Computed values

| Compound | Theory | Result |
|---|---|---|
| cubic GaAs (110)/tetragonal Ba2ZnN2 (101) stack, lattice match 3 | r2SCAN+rVV10 | work of separation (WoS) 0.450 J/m^2; shortest interatomic distance across the interface 3.48 Å; interface dipole 2.54 eV |
| hexagonal Mg (0001)/cubic Ca3PN (110) stack | r2SCAN+rVV10 | shortest interatomic distance across the interface 2.07 Å; interface dipole 1.88 eV |
| cubic LaS (100)/cubic Cu (111) stack, lattice match 2 | r2SCAN+rVV10 | work of separation (WoS) 1.76 J/m^2; shortest interatomic distance across the interface 2.79 Å; work function of LaS minus that of Cu -2.86 eV |
| NaTaO3–SrHfO3 heterointerface on a (001) KTaO3 substrate | a dielectric-dependent hybrid + spin-orbit coupling | valence band step from SrHfO3 to NaTaO3 0.242 eV; computed Eg(NaTaO3) 4.06 eV; computed Eg(SrHfO3) 6.31 eV |